Computed values

According to DFT-LDA, a neutral vacant tin site (VSn) (next to 3 Sc, 6 Sn and 3 Zr) in Sn2ZrSc3N2 (P3m1, no. 156) (32-atom host supercell) has a density of states within about 0.4 eV of the Fermi level of 0.461 states/eV per atom. At the DFT-LDA level, the bismuth cuprate (100) surface (I4/mmm, no. 139) (7.8-Å-thick slab) shows a density of states within about 0.2 eV of the Fermi level of 0.461 states/eV per atom. According to MACE-MPA-0 (machine-learned potential), a neutral vacant copper site (VCu) in CuZr4C2N (R-3m, no. 166) (32-atom cell, μ_i = μ_i(pure element)) has a formation energy of 0.60 eV. According to GGA-PBEsol, Te substituting for Se in YTlSSe (P63mc) (1 in 8) has a computed widest gap near the Fermi level of 1.207 eV and a computed gap between filled and empty levels of 1.207 eV. According to optB86b-vdW, Zr10Si7 (P-31m) has a density of states within about 0.4 eV of the Fermi level of 0.627 states/eV per atom. At the HSE level, a neutral scandium antisite on the germanium site (ScGe) in Fe4Sc3Ge2Si2 (Immm, no. 71) (33-atom cell, μ_i = μ_i(pure element)) (remark: not the ground state; doubtful: it includes the strain energy of another functional's geometry) shows a formation energy of 2.90 eV. At the HSE12 level, a tellurium dopant on a phosphorus site (TeP) in La8P3NS3 (R-3m, no. 166) (1 in every 6 substituted) shows a density of states within about 0.4 eV of the Fermi level of 0.501 states/eV per atom. According to optB88-vdW, CsLaSTe (R3m) has a computed smallest direct gap of 2.048 eV. At the PBEsol+SOC level, a (0001) film of Fe2Co2Ge (about 12 Å thick (on the ordered crystal's own axes)) shows a density of states within about 0.2 eV of the Fermi level of 0.625 states/eV per atom, a largest spin moment on one atom of 2.864 μB and a largest orbital moment on one atom, in size of 0.060 μB. At the DD-r²SCANH level, As substituting for P in Zn4P6N12O (I-43m) (1 in 12) shows a computed widest gap near the Fermi level of 5.414 eV and a computed gap between filled and empty levels of 5.414 eV. At the MACE-MPA-0 (machine-learned potential) level, CsRbK2Pt2Te4 (C2) shows a volume of 36.2 Å³/atom. At the DFT-LDA level, a selenium dopant on an antimony site (SeSb) in Mg2BaSb2 (C2/c, no. 15) (1 in every 16 substituted) (remark: doubtful: it includes the strain energy of another functional's geometry) shows a substitution energy of -0.54 eV. According to PET-OMAD-S (machine-learned potential), a neutral gold antisite on the zinc site (AuZn) (site 3 of 4) in Zn8AuMg3 (Cm, no. 8) (36-atom cell, μ_i = μ_i(pure element)) has a formation energy of -0.83 eV. At the HSE level, the double perovskite OsScCa2O6 (010) surface (11.2-Å-thick slab) (remark: not the ground state) shows a computed band gap of 2.00 eV. At the r²SCAN+SOC level, Sc2As (P4/nmm, no. 129) shows a density of states within about 0.2 eV of the Fermi level of 0.743 states/eV per atom. According to r²SCAN, the V5Se2S2 (001) surface (C2/m, no. 12) (6.4-Å-thick slab) (remark: doubtful) has a mean distance to the nearest neighbour of 2.394 Å, a distance between the film's outermost nuclei of 4.672 Å and a shortest distance between two atoms of 2.324 Å. At the r²SCAN level, ZrHf2C3 (P-3m1, no. 164) shows a density of states within about 0.4 eV of the Fermi level of 0.132 states/eV per atom. At the r²SCAN level, the HfNH (110) surface (F-43m, no. 216) (8.7-Å-thick slab) shows an electron affinity of 2.69 eV. According to r²SCAN, Sn2GaNiAg2La3 (Amm2, no. 38) has a volume of 24.0 Å³/atom. According to r²SCAN, ordered Cu2ZnSi0.5Ge0.5S2Te2 (Amm2, no. 38) has a volume of 22.3 Å³/atom. According to HLE17, the PdMnTe4 (010) surface (C2/m, no. 12) (4.0-Å-thick slab) has a density of states within about 0.2 eV of the Fermi level of 0.706 states/eV per atom, a spin polarisation near the Fermi level of 7.16 % and a largest spin moment on one atom of 4.096 μB. According to r²SCAN, a neutral Au-on-Pt antisite (site 3 of 4) in Rh2Pt9Au (P4/mmm) (24-atom cell) has a mean outward shift of the defect site's first shell of neighbours of 0.016 Å and a largest shift of a host atom of 0.047 Å. At the EAM (force field) level, Pt2Cu2Ag3 (Fmmm, no. 69) (remark: doubtful: it relaxed to a cell whose proportions differ from the given one's by over 8%) shows a volume of 14.6 Å³/atom. At the HSE level, the ordered In0.6Al0.4P (010) surface (Cm, no. 8) (6.1-Å-thick slab) shows a mean distance to the nearest neighbour of 2.401 Å, a distance between the film's outermost nuclei of 4.554 Å and a shortest distance between two atoms of 2.316 Å. According to MACE-MPA-0 (machine-learned potential), the ordered Ga0.25Al0.75As0.25Sb0.75 (11-20) surface (P3m1, no. 156) (8.5-Å-thick slab) has a surface energy of 0.44 J/m2. According to GGA-PBEsol, a (100) film of ScHfIr2 (about 9 Å thick ({110} on the underlying cubic axes)) has a density of states within about 0.2 eV of the Fermi level of 0.596 states/eV per atom. At the r²SCAN+D3(BJ) level, an arsenic dopant on a tellurium site (AsTe) (site 1 of 2) in Zr3SSe3Te2 (P3m1, no. 156) (1 in every 8 substituted) shows a lattice constant a of 3.810 Å, a lattice constant c of 18.99 Å, a mean distance from the doped site to its 3 nearest neighbours of 2.670 Å and a change in volume per atom of -1.040 %. At the r²SCAN+rVV10 level, an aluminum dopant on an arsenic site (AlAs) in ZnPt5As (P4/mmm, no. 123) (1 in every 4 substituted) shows a density of states within about 0.4 eV of the Fermi level of 0.525 states/eV per atom. According to GGA-PBEsol, Ta substituting for Zr in Zr2MnIr2NiAl2 (P-4m2) (1 in 8) has a density of states within about 0.4 eV of the Fermi level of 0.528 states/eV per atom. According to r²SCAN, a germanium dopant on a phosphorus site (GeP) in BiPbPO5 (P-1, no. 2) (1 in every 6 substituted) has a net spin moment of the cell of 1 μB and a largest spin moment on one atom of 0.186 μB. According to SCAN+rVV10, CuScY (P4/nmm, no. 129) has a density of states within about 0.4 eV of the Fermi level of 1.090 states/eV per atom. At the HSE level, Pb4Mg3Se7 (C2/m, no. 12) shows a lattice constant a of 18.07 Å, a lattice constant b of 4.171 Å, a lattice constant c of 10.40 Å, a density of 6.682 g/cm³, a mean distance to the nearest neighbour of 2.814 Å and a β of the conventional cell of 112.7 °.